DFT results

When an additional calcium atom in the amorphous ZrO2 matrix (charge: +2, configurational average over supercells) is calculated with DFT-r2SCAN (remark: a learned potential made the glass), the Bader charge of Ca (at the transition state of migration) is 1.52 e, the net spin moment (at the transition state of migration) is 0.0 μB, the distance from Ca to its nearest atom (at the transition state of migration) is 2.10 Å and the strain energy of the glass (at the transition state of migration) is 4.38 eV. We ran DFT-r2SCAN on an interstitial Ca atom in borosilicate glass with a B:Si ratio of 4:15 (q = 0, ensemble mean over amorphous models, lowest-energy site in each) (remark: the glass is a bond-switching model) and found that its Bader charge of Ca is 1.65 e and its net spin moment is 0.0 μB.